Calculated properties

When a Zn atom (bonded to 5 O; to 4 O without the defect; 2.80 Å from the defect) at an O vacancy (charge +2; the missing O was bonded to 2 In and 2 Zn; nearest metals In at 2.4 Å, In at 2.4 Å, Zn at 2.5 Å, Zn at 2.5 Å and Zn at 2.8 Å) in a-In-Zn-O (cation ratio In:Zn = 1:2) is calculated with LAK on r2SCAN geometries (remark: such values missed their lab check; a learned potential made the glass; includes a lasting rearrangement of the glass), the quadrupole coupling C_Q of ⁶⁷Zn is -19.6 MHz.
We ran r2SCAN ΔSCF on r2SCAN+rVV10 geometries on a surface Hf atom (bonded to 3 O and 3 F, and to O of the adsorbate; 2.7 Å below the adsorbate-free surface's top heavy atom) beside intact adsorbed Mo(CO)6 on amorphous HfO2 with a surface fluorine density of 6.7 nm⁻² (coverage 0.84 per nm²) (remark: its lab check passed, but had no case like this; one small patch, and a learned potential made the glass; the surface is metastable, as it has a lower form; less sure for a transition metal in a compound) and found that its core-level Hf 4f7/2 binding-energy shift (relative to the substrate's own line) is 0.81 eV, its initial-state part of the Hf 4f7/2 shift (relative to the substrate's own line) is 0.68 eV and its final-state (screening) part of the Hf 4f7/2 shift (relative to the substrate's own line) is 0.13 eV.